Calculated properties

Compound	Symmetry	System	Method	Remark	Result	expt.
MgGaAlSeSTe2	P1	-	DFT-r2SCAN	doubtful: two programs disagree under PBEsol	minimum distance from Ga to its nearest neighbors 2.322 Å	-
S	P3₂21, trigonal	-0.75% uniaxial strain along [0001]	HSE06+BSE	-	Eb^exc of the direct-exciton ground state 0.755 eV; energy of the lowest optically active exciton 3.015 eV; n_BSE(589 nm) 2.587	unstrained S (orthorhombic, Fddd): refractive index = 2.08 (mean over the principal directions)
WAs₂	C2/m, monoclinic	-1.2% biaxial strain in the (010) plane	DFT-r2SCAN	-	distance from arsenic to the furthest atom in its first coordination sphere 2.953 Å; out-of-plane strain normal to (010) 1.015 %	-
Mg₃Sb₂	P3̄m1, trigonal	+0.5% uniaxial strain along [0001]	PBEsol+D3	-	theoretical minimum direct energy gap 1.267 eV	-
AuZr₂P	Amm2, orthorhombic	-	DFT-HSE06	-	formation enthalpy -0.94 eV atom⁻¹	-
AgMgO₂	Cmmm, orthorhombic	-	DFT-PBEsol	-	mean atomic volume 11.0 A^3/atom	-
Ga₂InP₂As	I4̄m2, tetragonal	-	DFT-HSE06	-	theoretical band-gap energy 1.60 eV	-
Be2Zn3CdTe6	P1	-	HISS	-	directionally averaged hole effective mass (harmonic mean) 0.271 m_e; Hill shear modulus 28.83 GPa; aggregate Young's modulus Y (VRH) 73.27 GPa; Γ-point frequency of the computational cell's topmost phonon branch 455.7 cm-1; excess enthalpy over a mechanical mixture of Cc BeCd₂Te₃ and Cc BeZn₂Te₃ 5.483 meV per atom; Poisson's ratio from the Hill-averaged bulk and shear moduli 0.271	-